Calculated properties

Task: estimate the r²SCAN result for Sr₈RhSi₂O₁₄ (C2).
Answer: mean phonon frequency (Sr) 140 cm-1, mean phonon frequency (Rh) 251 cm-1, mean phonon frequency (Si) 592 cm-1 and mean phonon frequency (O) 407 cm-1

Q: What does r²SCAN give for ordered BeTe₀.₅S₀.₅ (I-42d)?
A: The rms displacement at 298 K (Be, c) is 0.092 Å, the rms displacement at 298 K (Be, perpendicular to c) is 0.092 Å, the rms displacement at 298 K (Te, c) is 0.076 Å, the rms displacement at 298 K (Te, perpendicular to c) is 0.075 Å, the rms displacement at 298 K (S, c) is 0.077 Å and the rms displacement at 298 K (S, perpendicular to c) is 0.076 Å.

Q: What does GGA-PBEsol give for Ti4GeSi7 (P-1)?
A: The electron phonon coupling lambda is 0.20, the three lowest branches share of lambda is 9 %, the superconducting temperature is 0.00 K, the superconducting temperature anisotropic is 0.00 K, the Sommerfeld coefficient with phonon enhancement is 9.0 mJ/(K² mol of formula units) and the states of both spins at Fermi level is 0.26 per eV per atom.

Q: What does r²SCAN and HSE06 give for CaAuF4 (I4/mcm)?
A: The static dielectric constant is 6.6.

Task: estimate the r²SCAN result for rhodium sesquioxide (R-3c).
Answer: electronic permittivity 14.2, ionic permittivity 2.03, refractive index 3.77, birefringence 0.219, reflectance below the gap 0.337 and electronic polarisability 10.3 Å³ per formula unit

Task: estimate the r²SCAN+U result for CaCoFeF₆ (P4₂nm) (at T = 300 K).
Answer: median free path (heat carriers) 7.4 nm, median speed (heat carriers) 2.6 km/s and median lifetime (heat carriers) 2.4 ps

Q: What does r²SCAN give for defect chalcopyrite cadmium indium telluride?
A: The powder d is 80.4 pm/V, the largest d with pump and harmonic polarised alike is 110 pm/V and the Miller ratio is 0.194 pm/V.

Q: What does r²SCAN + spin-orbit coupling give for holes in MgBe2S3 (Cc)?
A: The Seebeck coefficient at 900 K (doping 1e+18 per cm³) is 761 μV/K, the Seebeck coefficient at 900 K (doping 1e+19 per cm³) is 563 μV/K, the Seebeck coefficient at 900 K (doping 1e+20 per cm³) is 367 μV/K and the Seebeck coefficient at 900 K (doping 1e+21 per cm³) is 182 μV/K.

Q: What does r²SCAN+rVV10 give for orthorhombic silicon(IV) selenide (at T = 300 K)?
A: The lattice thermal conductivity (a) is 0.71 W/(m K), the lattice thermal conductivity (b) is 0.81 W/(m K) and the lattice thermal conductivity (c) is 15 W/(m K).

Task: estimate the r²SCAN+rVV10 result for titanic chloride (P2₁/c).
Answer: rms displacement along one axis at 0 K (Ti) 0.056 Å and rms displacement along one axis at 0 K (Cl) 0.075 Å

Q: What does r²SCAN + spin-orbit coupling give for electrons in lanthanum(III) tungstate (C2/c)?
A: The Seebeck coefficient at 900 K (doping 1e+18 per cm³) is -724 μV/K, the Seebeck coefficient at 900 K (doping 1e+19 per cm³) is -526 μV/K, the Seebeck coefficient at 900 K (doping 1e+20 per cm³) is -328 μV/K and the Seebeck coefficient at 900 K (doping 1e+21 per cm³) is -137 μV/K.

Q: What does HSE06 + spin-orbit coupling give for electrons in Hf₃SiO₈ (I-42m)?
A: The Seebeck coefficient at 300 K (doping 1e+18 per cm³) is -634 μV/K, the Seebeck coefficient at 300 K (doping 1e+19 per cm³) is -437 μV/K, the Seebeck coefficient at 300 K (doping 1e+20 per cm³) is -246 μV/K and the Seebeck coefficient at 300 K (doping 1e+21 per cm³) is -107 μV/K.

Task: estimate the r²SCAN result for Cu₂ZnO₄ (R3m) (remark: without LO-TO splitting).
Answer: highest zone-center phonon 648 cm⁻¹

Q: What does HSE give for Ge₂MoO₆ (C2/c)?
A: The electronic permittivity is 3.70, the refractive index is 1.92, the birefringence is 0.097, the reflectance below the gap is 0.100 and the electronic polarisability is 13.5 Å³ per formula unit.

Q: What does r²SCAN+rVV10 give for ordered Mg₀.₂₅Cd₀.₂₅Zn₀.₅Te (I-42m)?
A: The mean phonon frequency (Mg) is 237 cm-1, the mean phonon frequency (Cd) is 98 cm-1, the mean phonon frequency (Zn) is 133 cm-1 and the mean phonon frequency (Te) is 108 cm-1.

Q: What does r²SCAN give for LaYCrN₄ (P2₁/m) (remark: has imaginary modes)?
A: The most imaginary phonon frequency is -60 cm-1, the highest phonon frequency is 942 cm-1 and the highest longitudinal phonon frequency at gamma is 942 cm-1.

Q: What does r²SCAN give for Zr₃GeO₈ (I-42m)?
A: The static dielectric constant is 23.1.

Q: What does r²SCAN+U give for CuNiRhF₆ (P4₂nm) (remark: has imaginary modes)?
A: The most imaginary phonon frequency is -174 cm-1.

Task: estimate the r²SCAN+U result for AgFeO4 (P-1) (remark: may be too low, without LO-TO splitting).
Answer: highest phonon frequency 1239 cm-1

Task: estimate the r²SCAN result for Bi3TeO7 (C2221).
Answer: calculated band gap with spin-orbit coupling 0.00 eV

Task: estimate the r²SCAN result for sodium hydrogen fluoride (R-3m).
Answer: rms displacement along one axis at 298 K (Na) 0.144 Å, rms displacement along one axis at 298 K (H) 0.169 Å and rms displacement along one axis at 298 K (F) 0.152 Å

Q: What does r²SCAN + spin-orbit coupling give for holes in Cs₂KRhF₆ (Fm-3m) (remark: The holes are so heavy that they may hop rather than move in bands, which the calculation assumes)?
A: The highest power factor over relaxation time (300 K) is 0.49 ×10¹⁰ W/(m K² s), the highest power factor over relaxation time (600 K) is 0.37 ×10¹⁰ W/(m K² s) and the highest power factor over relaxation time (900 K) is 0.44 ×10¹⁰ W/(m K² s).

Q: What does r²SCAN + spin-orbit coupling give for ZnSnSb2 (I-42d) (remark: The undoped crystal's own electrons and holes change the coefficient by 10 μV/K or more up to 10¹⁸ per cm³ at 300 K, up to 10¹⁹ at 600 K and up to 10²⁰ at 900 K, and the second set's often at heavier doping and lower temperature too. Those values, of which some even have their sign reversed, hang on the gap, and on giving electrons and holes the same relaxation time. r2SCAN usually makes a gap too narrow)?
A: The undoped Seebeck coefficient (a, 300 K) is -114 μV/K, the undoped Seebeck coefficient (a, 600 K) is -126 μV/K, the undoped Seebeck coefficient (a, 900 K) is -114 μV/K, the undoped Seebeck coefficient (c, 300 K) is -106 μV/K, the undoped Seebeck coefficient (c, 600 K) is -110 μV/K and the undoped Seebeck coefficient (c, 900 K) is -95 μV/K.

Task: estimate the HSE06 + spin-orbit coupling result for electrons in Bi₄GeSe₇ (P-3m1).
Answer: Seebeck coefficient at 600 K (doping 1e+18 per cm³) -198 μV/K, Seebeck coefficient at 600 K (doping 1e+19 per cm³) -184 μV/K and Seebeck coefficient at 600 K (doping 1e+20 per cm³) -73 μV/K